| Formula | Symmetry | Case | Theory | Result |
|---|---|---|---|---|
| RbNH2SO3 | Pbca | - | HSE06 | calculated minimum vertical gap between the valence and conduction bands 7.26 eV |
| Li₄TlSe | Cmcm | - | PBE | net spin moment 0.00 μB per atom |
| VPd₂ | Immm | - | r2SCAN, from the optical spectrum | ωp,intra 3.72 eV |
| HfNiBi | F-43m | - | LDA | calculated band gap Eg 0.00 eV |
| BaAu2O4 | Cmmm | - | HSE06 | calculated minimum vertical gap between the valence and conduction bands 3.38 eV |
| CsSb₅Te₈ | C2/m | - | r2SCAN+rVV10 | density ρ 5.81 g/cm^3; ΔE vs. competing phases 20 meV atom⁻¹; cohesive energy (E_coh) 2.74 eV atom⁻¹ |
| Rb₄Au₃ | I4̄3d | - | r²SCAN | Ep,mid/Ep,max of the three principal plasma energies 1 |
| PrYO₂Te | P4/nmm | temperature: 300 | Boltzmann equation in r2SCAN | Tr(κL)/3 at 300 K from DFT (r2SCAN) and the Boltzmann transport equation 4.27 W/mK; minimum over directions of the r2SCAN lattice thermal conductivity (LTC) at 300 K 1.51 W/mK; lattice thermal conductivity anisotropy κ_max/κ_min at 300 K (r2SCAN) 3.7; mean fractional phonon linewidth ⟨Γ/ω⟩ at T = 300 K from r²SCAN 2.3 %; fractional contribution of intermode tunnelling to κph at T = 300 K from the phonon Boltzmann equation in r2SCAN 4 % |
| Rb₂Cr₃Se₄ | Cm | - | r²SCAN | density ρ 4.17 g/cm^3; ΔE vs. competing phases 12 meV atom⁻¹; cohesive energy (E_coh) 3.41 eV atom⁻¹ |
| Ag₂ZnSiO₄ | P4₁22 | temperature: 300 | Boltzmann equation in PET-MAD, on a structure that the potential relaxed and DFT didn't | direction-averaged lattice thermal conductivity at 300 K from the phonon BTE with a machine-learning interatomic potential 4.36 W/mK; BTE-calculated κ_latt in the direction of easiest heat flow at 300 K (ML interatomic potential) 4.97 W/mK; min. principal κL (300 K, BTE, MLIP) 4.05 W/mK; κph anisotropy ratio (max/min, 300 K, MLFF + BTE) 1.23; isotopically pure mean κL at 300 K (MLIP, BTE) 4.43 W/mK; MLIP-predicted mean relative line width of the phonon modes at 300 K from the Peierls-Boltzmann equation 2.3 % |
| NaAcTi₂O₆ | Amm2 | - | r²SCAN | density ρ 6.12 g/cm^3; ΔE vs. competing phases -15 meV atom⁻¹; cohesive energy (E_coh) 6.42 eV atom⁻¹ |
| Tl3VO4 | Imm2 | - | r2SCAN+rVV10 | calculated band gap Eg 2.59 eV |